{"compound": "Cu(111) (clean surface)", "system": "reaction HfCp(NMe2)3 → C11H22HfN3* + H* (by C-H scission; HfCp(NMe2)3 = (cyclopentadienyl)tris(dimethylamido)hafnium) at a full inhibitor layer of 3-hexyne (bound by hexyne → C6H9* + ½ H2; 2.7 per nm²), less one molecule per cell,, 1.48 nm² surface unit cell", "method": "r2SCAN+rVV10", "remark": "not checked against measurements; an unconfirmed saddle; the inhibitors move aside, over an unknown barrier", "apparent barrier (transition state vs. separated reactants) [eV]": 0.08, "surface reaction barrier starting from the adsorbed state [eV]": 1.08, "change in transition-state energy on inhibition, inhibited minus uninhibited, most favourable site on each surface [eV]": 0.73}
{"compound": "non-crystalline Al2O3 with 7.2 surface OH groups per square nanometer", "system": "reaction Mo(CO)6 → Mo(CO)5* + CO at a full inhibitor layer of bis(dimethylamino)dimethylsilane (bound by SiMe2(NMe2)2 + H* → SiC4H12N* + C2H7N; 1.8 per nm²), less one molecule per cell,, 1.11 nm² surface unit cell", "method": "r2SCAN+rVV10", "remark": "not checked against measurements; an unconfirmed saddle; one patch of a glass that a learned potential made; the slab has a lower form", "apparent barrier (transition state vs. separated reactants) [eV]": 0.28, "surface reaction barrier starting from the adsorbed state [eV]": 1.07}